DFT results

1. a Si dangling bond (backed by two Si and one O) near the interface of SiO2 on Si(001), 1.2 Å into the Si from interface 1, total charge 0, reaction: Si• + NH3 → Si-NH2 + H: r2SCAN+rVV10 + transition-state theory with a kT/h prefactor (remark: one path at one site in one model; the bonds that change differ from those named; the released atom ends up bonded, not free; only one step of a longer route, starting from an intermediate; the products have a lower arrangement; not checked against measurements) decadic logarithm of the ZPVE-corrected rate constant of the reverse reaction in s⁻¹ at 125 °C 9.1, decadic logarithm of the ZPVE-corrected rate constant of the reverse reaction in s⁻¹ at 400 °C 10.9
2. intact Si–O bond close to the SiO2/polar-face GaN interface, 1.3 Å into the amorphous SiO2 from interface 1, the Ga face, (0001), of GaN against SiO2, total charge 0, reaction: Si-O + NH3 → Si-NH2 + H-O: HSE06 + transition-state theory with a kT/h prefactor (remark: one path at one site in one model; not checked against measurements) decadic logarithm of the ZPVE-corrected rate constant of the reverse reaction in s⁻¹ at 125 °C -25.7, decadic logarithm of the ZPVE-corrected rate constant of the reverse reaction in s⁻¹ at 400 °C -9.7
3. near-interfacial V_O in an amorphous HfO2/InGaZn4O7 bilayer, both layers amorphous, 5.4 Å into the amorphous HfO2 from interface 1, total charge +2, reaction: H in the O vacancy + H on a nearby anion → the vacancy + H2: HSE06 + transition-state theory with a kT/h prefactor (remark: one path at one site in one model; the vacancy has moved by the end; not checked against measurements) decadic logarithm of the ZPVE-corrected rate constant of the reverse reaction in s⁻¹ at 125 °C 9.5, decadic logarithm of the ZPVE-corrected rate constant of the reverse reaction in s⁻¹ at 400 °C 11.1
4. unsaturated bond on a Ga atom bonded to three As atoms, close to the interface of Al2O3 on In0.5Ga0.5As(110), 0.8 Å into the In0.5Ga0.5As from interface 2, the lower (110) face of In0.5Ga0.5As against Al2O3, total charge 0, reaction: Ga-H → bare Ga + H in a nearby bond: r2SCAN + transition-state theory with a kT/h prefactor (remark: one path at one site in one model; the bonds that change differ from those named; the products have a lower arrangement; not checked against measurements) decadic logarithm of the ZPVE-corrected rate constant of the reverse reaction in s⁻¹ at 125 °C 9.0, decadic logarithm of the ZPVE-corrected rate constant of the reverse reaction in s⁻¹ at 400 °C 10.8